orthorhombic AgAu3Si [Amm2, no. 38] / DFT-r2SCAN / Ag 4d projected DOS at the Fermi level (states/eV per Ag atom): 0.035 / Au 5d projected DOS at the Fermi level (states/eV per Au atom): 0.096 / Si 3p projected DOS at the Fermi level (states/eV per Si atom): 0.39
tetragonal MgRhPt2B [P4/mmm, no. 123] / DFT-r2SCAN / Rh 4d projected DOS at the Fermi level (states/eV per Rh atom): 0.16 / Pt 5d projected DOS at the Fermi level (states/eV per Pt atom): 0.060 / B 2p projected DOS at the Fermi level (states/eV per B atom): 0.008
orthorhombic Mg3CuZn2 [Cmcm, no. 63] / DFT-r2SCAN / Cu 3d projected DOS at the Fermi level (states/eV per Cu atom): 0.053 / Zn 3d projected DOS at the Fermi level (states/eV per Zn atom): 0.005
monoclinic CoPtO4 [P21/c, no. 14] / r²SCAN+U / Co 3d projected DOS at the Fermi level (states/eV per Co atom): 0.30 / Pt 5d projected DOS at the Fermi level (states/eV per Pt atom): 0.45 / O 2p projected DOS at the Fermi level (states/eV per O atom): 0.34
orthorhombic CrFeB [Pnma, no. 62] / DFT-r2SCAN / Cr 3d projected DOS at the Fermi level (states/eV per Cr atom): 0.80 / Fe 3d projected DOS at the Fermi level (states/eV per Fe atom): 0.48 / B 2p projected DOS at the Fermi level (states/eV per B atom): 0.051
monoclinic La3Pt3In8 [C2/m, no. 12] / DFT-r2SCAN / La 5d projected DOS at the Fermi level (states/eV per La atom): 0.63 / La 4f projected DOS at the Fermi level (states/eV per La atom): 0.088 / Pt 5d projected DOS at the Fermi level (states/eV per Pt atom): 0.21 / In 5s projected DOS at the Fermi level (states/eV per In atom): 0.040 / In 5p projected DOS at the Fermi level (states/eV per In atom): 0.28
δ-YH2 [Fm-3m] / DFT-r2SCAN / Y 4d projected DOS at the Fermi level (states/eV per Y atom): 0.59 / H 1s projected DOS at the Fermi level (states/eV per H atom): 0.005
rhombohedral YZr3Ru4 [R-3m, no. 166] / DFT-r2SCAN / Y 4d projected DOS at the Fermi level (states/eV per Y atom): 0.15 / Zr 4d projected DOS at the Fermi level (states/eV per Zr atom): 0.21 / Ru 4d projected DOS at the Fermi level (states/eV per Ru atom): 0.19
CaCu2Al4 [Pnma] / DFT-r2SCAN / Ca 3d projected DOS at the Fermi level (states/eV per Ca atom): 0.38 / Cu 3d projected DOS at the Fermi level (states/eV per Cu atom): 0.072 / Al 3p projected DOS at the Fermi level (states/eV per Al atom): 0.32
tetragonal Ti4Rh5Zn [P4/mmm, no. 123] / DFT-r2SCAN / Ti 3d projected DOS at the Fermi level (states/eV per Ti atom): 1.08 / Rh 4d projected DOS at the Fermi level (states/eV per Rh atom): 0.60 / Zn 3d projected DOS at the Fermi level (states/eV per Zn atom): 0.005
monoclinic MnPtTe4 [C2/m, no. 12] / r²SCAN+rVV10 / Mn 3d projected DOS at the Fermi level (states/eV per Mn atom): 0.27 / Pt 5d projected DOS at the Fermi level (states/eV per Pt atom): 0.15 / Te 5s projected DOS at the Fermi level (states/eV per Te atom): 0.014 / Te 5p projected DOS at the Fermi level (states/eV per Te atom): 0.33
Ir2ZnIn4 [R-3m] / DFT-r2SCAN / Ir 5d projected DOS at the Fermi level (states/eV per Ir atom): 0.50 / Zn 3d projected DOS at the Fermi level (states/eV per Zn atom): 0.010 / In 5s projected DOS at the Fermi level (states/eV per In atom): 0.069 / In 5p projected DOS at the Fermi level (states/eV per In atom): 0.37
tetragonal LaTiPd6 [P4/mmm, no. 123] / DFT-r2SCAN / La 5d projected DOS at the Fermi level (states/eV per La atom): 0.22 / La 4f projected DOS at the Fermi level (states/eV per La atom): 0.031 / Ti 3d projected DOS at the Fermi level (states/eV per Ti atom): 0.72 / Pd 4d projected DOS at the Fermi level (states/eV per Pd atom): 0.045
tetragonal BaInBi2 [P4/nmm, no. 129] / r²SCAN+rVV10 / Ba 5d projected DOS at the Fermi level (states/eV per Ba atom): 0.25 / In 5s projected DOS at the Fermi level (states/eV per In atom): 0.19 / In 5p projected DOS at the Fermi level (states/eV per In atom): 0.20 / Bi 6s projected DOS at the Fermi level (states/eV per Bi atom): 0.032 / Bi 6p projected DOS at the Fermi level (states/eV per Bi atom): 0.34
orthorhombic Sc5TaRu6 [Cmmm, no. 65] / DFT-r2SCAN / Sc 3d projected DOS at the Fermi level (states/eV per Sc atom): 0.40 / Ta 5d projected DOS at the Fermi level (states/eV per Ta atom): 0.58 / Ru 4d projected DOS at the Fermi level (states/eV per Ru atom): 0.43
La3Cu2Si3 [Cmcm] / DFT-r2SCAN / La 5d projected DOS at the Fermi level (states/eV per La atom): 1.38 / La 4f projected DOS at the Fermi level (states/eV per La atom): 0.084 / Cu 3d projected DOS at the Fermi level (states/eV per Cu atom): 0.12 / Si 3p projected DOS at the Fermi level (states/eV per Si atom): 0.28